a-InGaZnO4 model prepared by cooling at 270 K/ps, In atom (bonded to 5 O at 2.03 to 2.20 Å) (the higher in coupling of 2 such), defect-free, quenched sample 3
functional: HSE06 on r2SCAN geometries
remark: such values missed their lab check, which had only other elements; a learned potential made the glass
C_Q (e²qQ/h) of ¹¹⁵In: 233 MHz